crystal	space group	case	functional	remark	result
Si₅Y₃(001) slab	Fdd2	outermost layer 2 Si, subsurface Si	r2SCAN meta-GGA	-	work function 4.5 eV
Dion–Jacobson Ba₂CsO₁₀Ta₃	-	substitutional F on the O site (F_O), Wyckoff position 2h (0.5, 0.5, 0.1)	r2SCAN with HSE06 band edges	Its formation energy is below zero at every Fermi level, so either the crystal takes up this defect in bulk, or a competing phase that would limit it isn't listed	transition level above valence band (+1/0) 3.37 eV; transition level below conduction band (+1/0) 0.01 eV
MnVSbO6	Pbcn	-	r2SCAN+U	-	energy above hull 0.0 meV/atom; density 5.41 g/cm³; formation energy with spin-orbit coupling -2.070 eV/atom
Ag₂SiTe₃	Cc	Te vacancy defect (Vac_Te), position 4a, x/a = 0.39, y/b = 0.42, z/c = 0.11	r2SCAN+rVV10 with HSE06 band edges	-	zero phonon line (hole capture at charge -1) 0.95 eV; relaxation energy (hole capture at charge -1) 0.14 eV; mean phonon energy (hole capture at charge -1) 16 meV; lower bound on the Huang Rhys factor (hole capture at charge -1) 8.5; classical barrier to nonradiative capture (hole capture at charge -1) 1.19 eV; emission peak if radiative (hole capture at charge -1) 0.81 eV
ZnGaAlO4	Imma	Li on Zn's site	DD-RSH-CAM	further charges may be stable	transition level above valence band (+1/0) 1.59 eV; transition level below conduction band (+1/0) 5.19 eV; transition level above valence band (0/-1) 1.82 eV; transition level below conduction band (0/-1) 4.96 eV
CoRu₃Y₂(011̄2) slab	R3̄m	outermost layer half a layer of CoRu, subsurface Y	r2SCAN meta-GGA	-	tensile surface stress averaged over directions 3.1 N/m
Ir6Sn5B2	P-62m	(10-11) surface, ending in half a plane of Sn over Ir and, on the other side, ending in half a plane of Sn over Ir2SnB	r2SCAN meta-GGA	-	mean surface energy 1.62 J/m²; mean tensile surface stress averaged over directions 2.0 N/m
wurtzite gallium mononitride	-	As–F defect pair (As_N–F_N)	r2SCAN meta-GGA	-	binding energy (positive if they attract) (As_N(0) + F_N(+2) → As_N–F_N(+2)) 0.16 eV; binding energy (positive if they attract) (As_N(0) + F_N(0) → As_N–F_N(0)) 1.08 eV
LaNiRuSi₂(001) slab	I4̄m2	outermost layer half a layer of La, subsurface Si	r2SCAN meta-GGA	-	work function 1.9 eV
C₃TiZr₂(101̄0) slab	P3̄m1	outermost layer C (out of ZrC), subsurface Zr (out of ZrC) and TiC	r2SCAN meta-GGA	-	work function 4.8 eV
CoGaMn₂	Imm2	neutral Mn vacancy defect (Vac_Mn), 2b lattice site, (x, y, z) = (0, 0.5, 0.25), Mn-rich chemical potential limit	r2SCAN meta-GGA	-	formation energy 1.4 eV
DyNiBi	F-43m	Sn on Bi's site, in the growth that favours it most	r2SCAN with HSE06 band edges	Its formation energy is below zero at every Fermi level, so either the crystal takes up this defect in bulk, or a competing phase that would limit it isn't listed	formation energy with Fermi level in mid gap -0.27 eV
CaCu₂Ge₂(101) slab	I4/mmm	outermost layer half a layer of Ca, subsurface Cu	r2SCAN meta-GGA	-	outer atoms move out from slab middle (Ca) -0.32 Å
KNiCl3	P63cm	(10-10) surface, ending in Cl over KNiCl, from the bulk band edges	r2SCAN+U	-	ionization potential 7.4 eV
Ca(AsF₆)₂ (calcium hexafluoroarsenate)	P4̄m2	-	r2SCAN+rVV10	-	layer thickness between outermost nuclei 7.15 Å; layer strain when freed 0.0 %; layer spacing in the crystal 7.47 Å; shortest contact between layers 2.93 Å
Ag3Sn2Ge3P6	I-43m	O on P's site, in the growth that favours it most	r2SCAN with HSE06 band edges	-	formation energy with Fermi level at valence band top (charge +1) 2.24 eV; formation energy with Fermi level at valence band top (charge 0) 2.22 eV; formation energy with Fermi level at valence band top (charge -1) 2.24 eV